Computed values

| Compound | Symmetry | Case | Theory | Remark | Isotropic ²⁷Al hyperfine coupling a [MHz] | Axial ²⁷Al hyperfine coupling b (A∥ = a + 2b) [MHz] |
|---|---|---|---|---|---|---|
| wurtzite aluminium nitride | P6_3mc | sulfur–oxygen complex (S(N)–O(N)), charge +1, spin 1/2, about C1 symmetry, nucleus: Al with 2 N at 1.86 to 1.87 Å, 1 O at 1.97 Å and 1 S at 2.28 Å, with the most spin | r2SCAN on HSE06 geometries | this charge is never the stable one; the isotropic part lacks core polarization | 406 | 30.2 |